{"formula": "Al6PAs5", "sg": "C222, orthorhombic", "case": "Sn-for-As substitution (site 1 of 3), 1-in-10 replacement", "xc": "r2SCAN+rVV10", "substitutional energy [eV]": 2.74}
{"formula": "calcium metagermanate wollastonite", "sg": "P-1, triclinic", "xc": "r2SCAN0", "calculated largest gap near EF [eV]": 6.657, "calculated energy gap between occupied and unoccupied states [eV]": 6.657}